crystal  symmetry  theory  result
Y4Ru2Cu  R-3m, #166  DFT (r2SCAN)  field gradient Vzz (Ru) -0.07 ×10²¹ V/m²; field gradient's asymmetry (Ru) 0.00; quadrupole coupling size (Ru) 0.785 MHz; highest NQR line (Ru) 0.235 MHz; field gradient Vzz (Cu) 0.26 ×10²¹ V/m²; field gradient's asymmetry (Cu) 0.00
C18H17N3O2  P-1, #2  DFT (r2SCAN)  r2SCAN gap without the coupling 2.28 eV
SrZnGa3  I4mm, #107  DFT (r2SCAN)  volume 20.4 Å³ per atom
SrAg2MnS4  I-42m, #121  DFT (r2SCAN)  elastic constant (C11) 99.2 GPa; elastic constant (C12) 73.9 GPa; elastic constant (C13) 37.4 GPa; elastic constant (C33) 38.1 GPa; elastic constant (C44) 12.6 GPa; elastic constant (C66) 26.4 GPa
La2ScPt3Ge4  P-4m2, #115  DFT (r2SCAN)  plasma frequency 3.55 eV; rms Fermi velocity 5.01 ×10⁵ m/s; resistivity times mean free path 21.1 ×10⁻¹⁶ Ω m²; lowest plasma frequency 1.93 eV; highest plasma frequency 4.13 eV; resistivity times mean free path along best axis 16.2 ×10⁻¹⁶ Ω m²
Y5Sc3Se8  R-3m  DFT (r2SCAN)  field gradient Vzz (Sc) -0.05 ×10²¹ V/m²; field gradient's asymmetry (Sc) 0.88; quadrupole coupling size (Sc) 0.279 MHz; highest NQR line (Sc) 0.055 MHz
Y3SbAs2  P-3m1, #164  r2SCAN+rVV10  interband ε2 (3 eV) 9.7; interband ε2 (5 eV) 9.5
Y2CF2  P-3m1, #164  DFT (r2SCAN)  electron density of states mass 1.5 m_e; effective density of conduction states at 300 K 4.4e+19 per cm³; distance to the next conduction band 2.84 eV; hole mass 2.6 m_e; hole density of states mass 8.6 m_e; effective density of valence states at 300 K 6.3e+20 per cm³
Sr2AgSi  R3m  r2SCAN+rVV10  nearest neighbours (Ag–Si) 2.58 Å; nearest neighbours (Sr–Si) 3.26 Å; nearest neighbours (Sr–Ag) 3.27 Å
Hf4BiAsP2  P-6m2  DFT (r2SCAN)  shear modulus 77.6 GPa; Young's modulus 195 GPa; Poisson ratio 0.25; density 11 g/cm³; hydrostatic bulk modulus 132 GPa; universal anisotropy index 0.61
TiRh5Ga2  I4/mmm, #139  DFT (r2SCAN)  bulk modulus 230 GPa
BaCaNiZn  R3m, #160  r2SCAN+rVV10  shear modulus 8.9 GPa; Young's modulus 23.9 GPa; Poisson ratio 0.34; density 4.15 g/cm³; hydrostatic bulk modulus 24.0 GPa; universal anisotropy index 1.6